Simulation summary

When the gas-phase reaction Ru(chd)(CO)2 + Si(OH)(NH2)3 → RuH(OSi(NH2)3)(chd)(CO)2 (second reactant: a molecular model of a silanol on nitride; surface modeled: silicon nitride; chd: 1,3-cyclohexadiene) is calculated with ωB97X-D3(BJ) (remark: the new group bends back onto the metal, which a surface may not allow), the ZPE correction to ΔH_rxn is 2.9 kJ mol⁻¹.